1. HgS in P6₃mc: GGA-PBE calculated density 7.152 g/cc, average nearest-neighbour interatomic distance 2.597 Å, cell length a 4.243 Å, lattice parameter c 20.79 Å, mean distance d_avg of the 4 nearest atoms from the Hg site 2.598 Å [lab value: HgS (phase not stated): density 7.72 g/cm³]